* reaction Al(Me-amd)(C2H5)* → Al(C2H5)* + Me-amd* on Al/Cu-terminated θ-CuAl2(101), Me-amd: N,N'-dimethylacetamidinate: harmonic transition-state theory on optB88-vdW//rev-vdW-DF2 (remark: the same calculation in rev-vdW-DF2 missed its lab check on barriers; DFT didn't follow the whole path) log10 of the forward rate constant in s⁻¹ (200 °C) 4.9, log10 of the forward rate constant in s⁻¹ (300 °C) 6.3, log10 of the forward rate constant in s⁻¹ (400 °C) 7.2, log10 of the backward rate constant in s⁻¹ (300 °C, per site at unit coverages) 9.7
* the reaction MoOF4* → MoOF3* + F* on Mo(110) precovered with 14.3 Al per nm², 1.12 nm² cell: harmonic transition-state theory on r²SCAN+rVV10//rev-vdW-DF2 (remark: the same calculation in rev-vdW-DF2 missed its lab check on clean surfaces' barriers; an adsorbed state may be short-lived; it may split as it lands; may be too fast, as any rise to the separated fragments isn't counted) log10 of the forward rate constant in s⁻¹ (200 °C) 7.3, log10 of the forward rate constant in s⁻¹ (300 °C) 8.3, log10 of the forward rate constant in s⁻¹ (400 °C) 9.0
* the reaction Ir(C2H4)(Cp)* → Ir(Cp)* + C2H4* on Ir(211): harmonic transition-state theory on RPBE//rev-vdW-DF2 (remark: an adsorbate's ring lies on the surface, and has nearly left its metal) log10 of the forward rate constant in s⁻¹ (200 °C) 11.0, log10 of the forward rate constant in s⁻¹ (300 °C) 11.5, log10 of the forward rate constant in s⁻¹ (400 °C) 11.8
* the reaction CH3CH2I* → CH2CH2I* + H* on Ru(0001) precovered with 5.9 Cl per nm², 1.02 nm² cell: harmonic transition-state theory on RPBE//rev-vdW-DF2 (remark: the barrier may be too high, as the path starts above the reactants' lowest state) log10 of the forward rate constant in s⁻¹ (200 °C) -4.5, log10 of the forward rate constant in s⁻¹ (300 °C) -1.6, log10 of the forward rate constant in s⁻¹ (400 °C) 0.4, log10 of the backward rate constant in s⁻¹ (300 °C, per site at unit coverages) 8.8
* the reaction AlCl* + H* → Al* + HCl* on Rh(100): harmonic transition-state theory on RPBE//rev-vdW-DF2 (remark: freeing the products takes more than this barrier; only an estimate, as no saddle converged; a reactant or product has no intact minimum) log10 of the forward rate constant in s⁻¹ (200 °C, per site at unit coverages) -7.1, log10 of the forward rate constant in s⁻¹ (300 °C, per site at unit coverages) -3.6, log10 of the forward rate constant in s⁻¹ (400 °C, per site at unit coverages) -1.1
* the reaction AlH2(acac)* → AlH2* + acac* on Al/Ru-terminated RuAl(110), acac: acetylacetonate: harmonic transition-state theory on r²SCAN+rVV10//rev-vdW-DF2 (remark: the same calculation in rev-vdW-DF2 missed its lab check on barriers; only an estimate, as no saddle converged; the slab's lower magnetic state isn't used) log10 of the forward rate constant in s⁻¹ (200 °C) -16.5, log10 of the forward rate constant in s⁻¹ (300 °C) -11.8, log10 of the forward rate constant in s⁻¹ (400 °C) -8.5, log10 of the backward rate constant in s⁻¹ (300 °C, per site at unit coverages) -0.6, log10 of the reaction probability per collision from the gas (300 °C) 0.0